| compound | system | functional | remark | result |
|---|---|---|---|---|
| orthorhombic (Pca2_1) Hf0.5Zr0.5O2(111) ferroelectric capacitor with Ru(0001) electrodes at zero bias | 6 cation planes thick, ordered alloy, hcp Ru strained to fit the film, abrupt single-domain model, polarization counted from cubic fluorite, polarized from bottom to top, with one added O atom just above cation plane 1 from the bottom (by its place in the cubic fluorite), one per 45 Å², neutral cell, planes counted from the interface that the polarization points away from | r2SCAN+rVV10 | not checked against measurements; the defect is spread over several sites | layer-resolved density of states at E_F for cation layer 1 0.018 per eV per cation; layer-resolved density of states at E_F for cation layer 2 0.00096 per eV per cation; layer-resolved density of states at E_F for cation layer 3 6e-05 per eV per cation; layer-resolved density of states at E_F for cation layer 4 0.00028 per eV per cation; layer-resolved density of states at E_F for cation layer 5 0.0054 per eV per cation; layer-resolved density of states at E_F for cation layer 6 0.11 per eV per cation |
| a-InGaZnO4 obtained at a quenching rate of 3 K ps⁻¹ | In atom (neighbours O at 2.10, 2.16, 2.19, 2.25, 2.25 and 2.43 Å; nearest metal In at 3.10 Å; 2.49 Å from the defect) at interstitial H (charge 0; as H on metal; nearest metals Zn at 1.8 Å, Zn at 1.9 Å, In at 2.5 Å, Ga at 2.8 Å and Zn at 3.4 Å) | DFT-r2SCAN | a learned potential made the glass; the structure isn't a minimum in HSE06; this method's Ga and In couplings were 30 to 70% too small in two measured radicals; the isotropic part lacks core polarization; this form is never the stable one in HSE06 | ¹¹⁵In Fermi contact hyperfine coupling -78.1 MHz; ¹¹⁵In hyperfine coupling tensor principal component (smallest in magnitude) -76.8 MHz; ¹¹⁵In hyperfine coupling tensor principal component (intermediate in magnitude) -77.2 MHz; largest-magnitude eigenvalue of the In-115 hyperfine matrix -80.2 MHz |